Within r2SCAN meta-GGA, an O atom (bonded to 3 In and 1 Ga; 3.23 Å from the defect) at an O vacancy (charge 0; the missing O was bonded to 2 Ga and 1 Zn; nearest metals Zn at 1.5 Å, Ga at 1.5 Å, Ga at 2.6 Å, In at 3.3 Å and In at 3.8 Å) in a-InGaZnO4 at a low density of 5.24 g/cm³ (remark: such values missed their lab check; a learned potential made the glass; includes a lasting rearrangement of the glass) is found to have a quadrupole coupling C_Q of ¹⁷O of 1.96 MHz and a field-gradient asymmetry η of 0.63.